Computed values

VB2 in P6/mmm, on the lattice of TaB2 by r2SCAN meta-GGA => bulk elastic modulus 145 GPa; vs measured: unstrained VB2 (P6/mmm): bulk modulus 322 GPa
RuPd in P4/mmm by PET-OMAD-S (machine-learned potential) => bulk elastic modulus 262 GPa
MgGeN2 in P3m1, +3% biaxial strain in the (0001) plane by DFT (PBEsol) => bulk elastic modulus 113 GPa
BaGaSiH in Cm, no. 8 by PET-OMAD-S (machine-learned potential) => bulk elastic modulus 49 GPa